First-principles data

Compound, Symmetry, System, Functional, CBM depth below vacuum [eV]
Zn3SSeTe(100) slab, No. 44, 8.1 Å thick layer, r2SCAN+D3(BJ), 3.5
AcCN2F(010) slab, No. 11, 12.3 Å thick layer, GGA-PBEsol, 1.2
ordered Cd0.6Zn0.4S0.6Te0.4(100) slab, No. 119, 6.3 Å thick layer, HSE06, 3.8
MgAg2GeO4(100) slab, No. 82, 12.5 Å thick layer, GGA-PBEsol, 5.6